First-principles data

* Ga3B2NP4 (space group #160), strained +2.25% in shear between [0001] and [11-20]: PET-OMat-S+D3(BJ) (machine-learned potential) strain energy 1.345 meV per atom, shearing stress 1.356 GPa